Calculated properties

crystal & symmetry & system & theory & remark & result \\
\hline
trigonal LaAl₂Ge₂ & P3̄m1, #164 & -1% strain applied along the [0001] axis & PBE & - & density of states within about 0.2 eV of the Fermi energy 0.348 states/eV per atom; strain energy per atom 0.558 meV per atom; tension-positive uniaxial stress -0.844 GPa \\
SbAuPdSn & P3m1 & - & PBE & - & density of states within about 0.2 eV of the Fermi energy 0.396 states/eV per atom; Fermi-surface average of v_F 8.687 10⁵ m/s \\
TiAgAl2 & P3m1 & - & rev-vdW-DF2 & - & density of states within about 0.2 eV of the Fermi energy 0.915 states/eV per atom; Fermi-surface average of v_F 2.395 10⁵ m/s \\
B2 PdCu & Pm3̄m, #221 & +2.4% biaxial (001) strain at constant perpendicular cell length & PBEsol & doubtful & density of states within about 0.2 eV of the Fermi energy 0.725 states/eV per atom \\
Ti2CIn & P63/mmc & - & PBE & - & density of states within about 0.2 eV of the Fermi energy 0.316 states/eV per atom \\
rock-salt HfC & Fm-3m & at 16 GPa & PBE & - & density of states within about 0.2 eV of the Fermi energy 0.140 states/eV per atom \\
NbMo2 & I4/mmm & - & PBE & - & density of states within about 0.2 eV of the Fermi energy 0.505 states/eV per atom; Fermi-surface average of v_F 7.363 10⁵ m/s; modulus of rigidity (Hill average) 99.00 GPa; VRH Young's modulus 259.6 GPa; elastic tensor component C11 408.7 GPa; elastic tensor component C12 140.9 GPa \\
hexagonal Ti₂AlN & P6₃/mmc, #194 & under biaxial strain of +0.5% in the (0001) plane & LDA & - & density of states within about 0.2 eV of the Fermi energy 0.468 states/eV per atom \\